Computed values

Mo_Ni substitutional defect at the (011) twin boundary in MnP-type NiSi, most stable site, one solute atom per 0.66 nm² | DFT (r2SCAN) | shortest Mo-Si distance from the solute: 2.33 Å | shortest Mo-Ni distance from the solute: 2.71 Å | Bader partial charge of the Mo impurity atom: 0.14 e | Voronoi volume of the Mo solute: 12.8 Å3